Simulation summary

the Bethe-Salpeter equation for an X-ray absorption spectrum (on r2SCAN's bands) run on SiPF₇ (P1) finished: P K-edge XANES first-peak cross section (BSE) = 1.26 Mb
the Bethe-Salpeter equation for an X-ray absorption spectrum (on r2SCAN's bands) run on PF₃ (phosphorus(III) fluoride) (P2₁3) finished: P K-edge XANES first-peak cross section (BSE) = 1.26 Mb
the Bethe-Salpeter equation for an X-ray absorption spectrum (on r2SCAN's bands) run on POF₃ (phosphoryl trifluoride) (P3̄m1) finished: P K-edge XANES first-peak cross section (BSE) = 1.19 Mb